Computed values

crystal, space group, functional, length of lattice vector a [Å], cell parameter along the c axis [Å], density ρ [g cm⁻³], mean NN distance [Å]
GaInN₂, "P4̄m2, No. 115", GGA-PBE, 3.378, 4.841, 6.388, 2.040